Simulation summary

crystal  system  method  remark  base-10 logarithm of the per-site net rate in s⁻¹ at 150 °C, assuming no competing reactions  base-10 logarithm of the per-site net rate in s⁻¹ at 250 °C, assuming no competing reactions  base-10 logarithm of the per-site net rate in s⁻¹ at 350 °C, assuming no competing reactions
Ru (0001), bare  reaction RuO4 → RuO3* + O* at a full inhibitor layer of 1-octanethiol (bound by OctSH → C8H17S* + ½ H2; 5.7 per nm²), 10 Pa gas pressure, 1.57 nm² cell  transition-state theory on optB88-vdW//r2SCAN+rVV10  not checked against measurements; from a constrained structure, not a true saddle; other bonds change too; the adsorbed precursor is ionized, so this holds only at about one per cell; the inhibitors move aside, over an unknown barrier; the rate leaves out the wait in a deeper state, so may be far too fast; the top may be a constrained point on the way into the layer; with estimated vibrations  -2.4  -1.8  -1.4